DFT (r2SCAN) run on AlSb (aluminum antimonide) (space group F4̄3m, cubic), 30-degree Shockley partial, Burgers vector 1/6⟨112⟩, line along ⟨110⟩, glide plane (111), core structure: glide set, with its core atoms paired along the line, dipole array with cores 21 Å apart (remark: not checked against measurements) finished: shortest Al-Sb bond (at the Sb core) = 2.63 Å, longest Al-Sb bond (at the Sb core) = 2.77 Å, Sb-Sb bond length (at the Sb core) = 2.93 Å